First-principles data

According to transition-state theory on optB88-vdW//r²SCAN+rVV10, the reaction O-[C4H12NSi]* + HfCl4 → O-HfCl3* + [C4H12NSi]Cl at a full inhibitor layer of bis(dimethylamino)dimethylsilane (bound by SiMe2(NMe2)2 + H* → SiC4H12N* + C2H7N; 0.7 per nm²) on methylated amorphous SiO2 (a model of SiOCH), with 2.8 Si-CH3 and 1.4 OH per nm² (1.45 nm² cell, gas at 10 Pa) (remark: not checked against measurements; one patch of a glass that a learned potential made; the slab may have a lower form; with estimated vibrations) has a log₁₀ of the net reaction rate per surface site (s⁻¹) at 150 °C, side reactions ignored of -14.6, a log₁₀ of the net reaction rate per surface site (s⁻¹) at 250 °C, side reactions ignored of -11.8 and a log₁₀ of the net reaction rate per surface site (s⁻¹) at 350 °C, side reactions ignored of -9.9. According to ωB97M-V without VV10//ωB97X-D3(BJ), gaseous SnF4(NH3) (name: amminetetrafluorotin) (remark: not checked against measurements) has a static electronic polarizability (αxx + αyy + αzz)/3 of 6.79 Å3.